We ran HSE06 on the V-for-Si substitution in the near-interface region of SiO$_{2}$ on polar-oriented 4H-SiC (SiO$_{2}$ on carbon-face (000$\bar{1}$) 4H-SiC, site in the SiC 1.3 Å away from interface 2, with 4 nearest-neighbour C) (remark: one site in one model; includes a wider rearrangement of the stack; not converged with the cell's size) and found that its effective U for charge state -1 is 1.28 eV and its effective U for charge state -2 is -0.10 eV.